First-principles data

When SrMg$_2$Zn$_2$In$_2$ (space group R$\bar{3}$m) is calculated with GGA-PBEsol, the enthalpy of formation is -0.22 eV/atom.

We ran DFT-LDA on GeC$_7$ (space group Cm) and found that its enthalpy of formation is 0.72 eV/atom.

We ran r²SCAN on CoNiCu2 (space group P3m1) and found that its enthalpy of formation is 0.05 eV/atom.

When La$_4$NP$_2$Bi (space group Cmcm) is calculated with HSE (remark: doubtful: it includes the strain energy of another functional's geometry), the enthalpy of formation is -1.55 eV/atom.

We ran r2SCAN+D3(BJ)-ATM on Ag$_2$BiO$_3$ (space group Pnn2) and found that its enthalpy of formation is -0.65 eV/atom.

We ran r2SCAN+D3(BJ) on Cu8Li3Zn3 (space group C2/m) (remark: doubtful: it includes the strain energy of another functional's geometry) and found that its enthalpy of formation is -0.08 eV/atom.

We ran BLYP on CsLiCuAgBr$_4$ (space group C2) and found that its enthalpy of formation is -1.29 eV/atom.

We ran r2SCAN+rVV10+SOC on Sc$_5$Pt$_4$Sn (space group P4/mmm) (remark: doubtful: it includes the strain energy of another functional's geometry) and found that its enthalpy of formation is -1.14 eV/atom.

We ran MACE-MPA-0 (machine-learned potential) on Lu$_4$Zr$_3$TiO$_{14}$ (space group R$\bar{3}$m) and found that its enthalpy of formation is -3.56 eV/atom.

When DyAu2Al2 (space group P4/nmm) is calculated with MS0 (remark: doubtful: it includes the strain energy of another functional's geometry), the enthalpy of formation is -0.89 eV/atom.

When Rb$_2$CoF$_6$ (space group Fm$\bar{3}$m) is calculated with r²SCAN, the enthalpy of formation is -2.50 eV/atom.

We ran vdW-DF on Ta$_2$Co$_3$Ni$_3$Al$_4$ (space group I4/mmm) (remark: doubtful: it includes the strain energy of another functional's geometry) and found that its enthalpy of formation is -0.43 eV/atom.

We ran PET-OMat-S (machine-learned potential) on V2FePt3 (space group Cmmm) (remark: not the ground state) and found that its enthalpy of formation is -0.44 eV/atom.

We ran DFT-LDA on Mg$_3$Y$_3$Cu$_2$Ga (space group P$\bar{6}$2m) (remark: doubtful: it includes the strain energy of another functional's geometry) and found that its enthalpy of formation is -0.25 eV/atom.

When ordered Ba2Cu2Te0.5S0.5Se2 (space group P-1) is calculated with GGA-PBEsol (remark: doubtful: it relaxed to a cell whose proportions differ from the given one's by over 8%), the enthalpy of formation is -1.10 eV/atom.

When Ca$_4$Cd$_3$Ag (space group Im$\bar{3}$m) is calculated with GGA-PBEsol, the enthalpy of formation is -0.33 eV/atom.